DFT results

gaseous Ir(OAc)3, name: tris(acetato)iridium by ωB97M-V//ωB97X-D3(BJ) (remark: not checked against measurements) -> VIE 8.21 eV, adiabatic ionisation energy 8.01 eV, adiabatic electron affinity (EA_a) 1.35 eV, vertical photodetachment energy of the anion 3.11 eV
gaseous TaCl4(OiPr), name: tetrachloro(isopropoxo)tantalum by PBE0-D3(BJ)//ωB97X-D3(BJ) (remark: not checked against measurements) -> VIE 10.27 eV, adiabatic ionisation energy 9.46 eV, electron affinity at the fixed neutral geometry 1.72 eV, adiabatic electron affinity (EA_a) 1.99 eV, vertical photodetachment energy of the anion 2.32 eV
gaseous Ni(NH2)2, name: diamidonickel by CCSD(T)//ωB97X-D3(BJ) (remark: not checked against measurements) -> VIE 8.37 eV, electron affinity at the fixed neutral geometry 1.38 eV
gaseous Ru(allyl)2(CO), name: bis(allyl)(carbonyl)ruthenium by r2SCAN-D4//ωB97X-D3(BJ) (remark: not checked against measurements) -> VIE 7.60 eV, adiabatic ionisation energy 7.01 eV, electron affinity at the fixed neutral geometry 0.40 eV, adiabatic electron affinity (EA_a) 0.84 eV, vertical photodetachment energy of the anion 1.20 eV